Task: estimate the DFT (LDA) result for Ca2TiSnO6 (calcium titanium tin oxide) (P4/mmm, #123).
Answer: elastic constant C33 360.9 GPa and elastic constant C44 81.83 GPa

Task: estimate the vdW-DF2 result for 2H-CuGaO2 (P63/mmc, #194).
Answer: elastic constant C33 362.0 GPa, elastic constant C44 24.01 GPa, Poisson's ratio (Voigt–Reuss–Hill average) 0.324, longitudinal wave velocity of the polycrystalline aggregate 5.716 km s⁻¹, vt (polycrystal) 2.917 km s⁻¹ and θD from the mean sound velocity 420.4 K